Calculated properties

Formula & Space group & Case & Theory & Remark & Result \\
\hline
a-CoAl & - & melt-quenched, begun with parallel moments & LDA on PBEsol geometries & a learned potential made the glass & mean size of an atom's magnetic moment 0.12 μB; largest size of an atom's magnetic moment 1.04 μB \\
iron disilicide (FeSi₂) & P4/mmm & Fe randomly substituted for Si, 6.2 per 100 lattice sites, or 9% of the Si sites, begun with parallel moments & r2SCAN on PBEsol geometries & this functional tends to overestimate metals' moments & magnetic moment magnitude averaged over atoms 0.24 μB; largest local magnetic moment magnitude 2.87 μB \\
cobalt monosilicide (CoSi) & P2₁3 & vacancies created by randomly removing Si atoms, 12.0 per 100 lattice sites, or 24% of the Si sites, begun with parallel moments & r2SCAN on PBEsol geometries & this functional tends to overestimate metals' moments & magnetic moment magnitude averaged over atoms 0.45 μB; largest local magnetic moment magnitude 1.73 μB \\
cobalt metal (Co) & P6₃/mmc & random distribution of interstitial hydrogen, 12.0 per 100 lattice sites, begun with parallel moments & PBEsol & - & magnetic moment magnitude averaged over atoms 1.36 μB; largest local magnetic moment magnitude 1.63 μB \\